Computed values

With DFT-PBEsol, we obtain for a sheet of In2TeSe (remark: doubtful) an ionization energy of 5.63 eV.
With DFT-r2SCAN, we obtain for the Mg₂CdZnO₄(112̄0) surface in P3m1 (6.6 Å thin film) an ionization energy of 5.86 eV.
With DFT-PBEsol, we obtain for the tetragonal scheelite BiVO₄(001) surface (11.6 Å thin film) an ionization energy of 7.18 eV.
With DFT-PBE, we obtain for the ferroelectric LiTaO₃(112̄0) surface in R3c (5.2 Å thin film) an ionization energy of 6.31 eV.